B20 NiSi (space group P213), (001) surface, 8.9 Å film | LDA (remark: doubtful: it includes the strain energy of another functional's geometry) | surface energy 1.36 J/m²
Hf4Co7Ge6 (space group Im-3m, cubic), Zr_Hf defect, 25% Zr substitution | rSCAN | density of states within about 0.4 eV of the Fermi level 0.433 states/eV per atom
C3Si (space group P-4m2, tetragonal), V_C^0 defect (next to 2 C and 2 Si), 32-atom supercell at +1% (001) epitaxial strain | PBEsol | mean outward shift of the defect site's first shell of neighbours 0.078 Å | largest shift of a host atom 0.340 Å
WMoS2Se2 (space group P3m1, trigonal), W_Mo^0 defect (next to 6 Se), pure-element reservoirs, 36-atom supercell | PBE+D3(BJ) | formation energy 0.36 eV